Calculated properties

crystal	symmetry	case	functional	remark	result
HfNi<sub>3</sub>H<sub>4</sub>	Pmc2<sub>1</sub>, #26	-	r2SCAN	-	mean atomic volume 8 Å3/atom
CeAc3O6	P3m1	-	r2SCAN	-	density ρ 8.61 g/cm^3; decomposition energy (negative if stable) 20 meV per atom; cohesive energy E<sub>c</sub> 6.75 eV per atom
RbNaCdO<sub>2</sub>	Pnma, #62	-	HSE06	-	mean atomic volume 17 Å3/atom
K<sub>2</sub>Mn<sub>3</sub>S<sub>4</sub>	Ibam, #72	-	r2SCAN+rVV10	-	net spin moment 0.0 μ_B/atom
KFePdF<sub>6</sub>	Pmmm, #47	transition: Néel	r2SCAN+U linear response, Monte Carlo	-	Néel temperature from linear-response theory 607 K
BaHgSnTe4	I-4	-	r2SCAN	-	mean atomic volume 39 Å3/atom
K<sub>2</sub>V<sub>4</sub>O<sub>9</sub>	I-4, #82	-	r2SCAN+U	the magnetic order is undecided	net spin moment 0.3 μ_B/atom
Cs<sub>2</sub>LiScCl<sub>6</sub>	R-3m, #166	-	r2SCAN+rVV10	-	shear modulus G 14 GPa; Young's modulus (Y) 36 GPa
Hf<sub>3</sub>Pt<sub>3</sub>Sb<sub>4</sub>	I-43d, #220	-	r2SCAN+rVV10	-	net spin moment 0.0 μ_B/atom
CuCr(SO4)3	R-3	-	r2SCAN	-	max. atomic moment 2.31 μ_B; magnetisation μ<sub>0M</sub> 0.06 T; FM stabilisation energy against the most favourable competing order -81.1 meV per magnetic atom
PaF5	P4/n	-	HSE06	-	calculated E<sub>g</sub>^dir 5.84 eV
dimolybdenum trioxide	Ia-3, #206	-	r2SCAN+U	-	enthalpy of formation -1.8 eV per atom